Calculated properties

- Ca4SnS5 (I4/mmm): r2SCAN meta-GGA percent change in lattice parameter a per 1% change in volume 0.33, percent c-axis strain at 1% volumetric strain 0.34
- stillwellite-type LaSiBO5 (P31), hole transport: r2SCAN + SOC Seebeck coefficient at room temperature and a carrier concentration of 1e+18 cm⁻³ 716 uV/K, Seebeck coefficient at room temperature and a carrier concentration of 1e+19 cm⁻³ 518 uV/K, Seebeck coefficient at room temperature and a carrier concentration of 1e+20 cm⁻³ 318 uV/K, Seebeck coefficient at room temperature and a carrier concentration of 1e+21 cm⁻³ 106 uV/K